oxygen vacancy near the a-Al$_2$O$_3$/β-Ga$_2$O$_3$($\bar{2}$01) interface, 5.0 Å deep in the a-Al$_2$O$_3$ layer measured from interface 1, bonded to 3 Al
functional: r2SCAN
remark: one site in one model; one charge is only metastable; the same calculation in HSE06 missed its lab check
(+1/0) charge transition level above the VBM of β-Ga$_2$O$_3$: 3.29 eV